GaAsO3 [R3m]; LDA; electron band mass: 0.37 m₀
tetragonal Ag₅Zn [P4/mmm]; PBEsol; formation energy per atom: -0.02 eV per atom
orthorhombic PtCd₂O₄ [Pbam]; HSE06; calculated direct gap Eg,dir: 2.132 eV
ZrNbRe2 [P4/mmm], +1.12% shear strain between [100] and [001]; HSEsol (remark: without LO-TO splitting); highest-frequency Γ mode without LO–TO splitting: 299 1/cm
monoclinic AlNaTe₂ [C2]; PBEsol; average volume per atom: 45.3 Å3/atom
cubic GaPd₂Mn [Fm3̄m]; OFR2; N(E) within ~0.2 eV of EF: 0.461 states/eV per atom; average Fermi velocity: 6.828 10⁵ m/s; spin polarisation near the Fermi level: -17.97 %; maximum local spin moment: 3.879 Bohr magnetons
cubic CoMnHfGe [F4̄3m]; GAM; average volume per atom: 13.3 Å3/atom
delafossite CuYO₂ [R3̄m], under uniaxial strain of -1% in the [112̄0] direction; r2SCAN+D3(BJ); static dielectric constant κ: 10.1